Calculated properties

the reaction PF* → F* + P* on Mo/Si-terminated tetragonal MoSi2(110); rev-vdW-DF2 (remark: the saddle is mainly another motion than the bond's breaking); d(F–P) at the transition state for the bond being cleaved 1.72 angstrom; transition-state imaginary-mode wavenumber with immobile slab atoms, sign dropped 95 cm^-1; net atomic Bader charges summed over the adsorbate in the transition state -0.98 e; ΔE_ZPE‡ for the forward reaction -0.01 eV
the reaction PF3* → PF2* + F* on Rh(100); rev-vdW-DF2; d(F–P) at the transition state for the bond being cleaved 2.28 angstrom; transition-state imaginary-mode wavenumber with immobile slab atoms, sign dropped 192 cm^-1; net atomic Bader charges summed over the adsorbate in the transition state -0.36 e; ΔE_ZPE‡ for the forward reaction -0.05 eV